Simulation summary

When a (1 0 0) slab of Au1 Cu1 Ni2 (I-4m2) (3.7 Å film) is calculated with hybrid DFT (HSE06) (remark: doubtful), the WF is 4.6 eV.
We ran DFT (r2SCAN) on a neutral Ge vacancy (site 1 of 4) in Ge7Si (P-4m2) (32-atom cell, Si-rich) (remark: doubtful) and found that its E_form is 3.2 eV.